DFT results

At the r²SCAN with spin–orbit coupling level, C12H15FN2O4 in C2 shows a hole-band spin splitting of 0.00 meV and a spin-orbit-induced spin splitting in the conduction band of 0.00 meV. According to r²SCAN with spin–orbit coupling, Cl8CsH2Sb in P-1 has a hole-band spin splitting of 0.00 meV, a VB spin-splitting coefficient α of 0.00 eV Å, a spin-orbit-induced spin splitting in the conduction band of 0.00 meV and a spin-splitting coefficient α for conduction electrons of 0.00 eV Å.